We ran r2SCAN on hexagonal tungsten disilicide [#180] ((11-20) in-plane biaxial strain of +2%, no out-of-plane cell relaxation) and found that its average nearest-neighbor distance ⟨dNN⟩ is 2.605 Å, its d_min(W–first shell) is 2.617 Å and its largest W–ligand distance in the first coordination shell is 2.725 Å. When Al4 As2 P1 Sb1 [#82] ((110) in-plane biaxial strain of +2.4%, no out-of-plane cell relaxation) is calculated with r2SCAN, the average nearest-neighbor distance ⟨dNN⟩ is 2.483 Å, the d_min(Sb–first shell) is 2.649 Å and the largest Sb–ligand distance in the first coordination shell is 2.668 Å.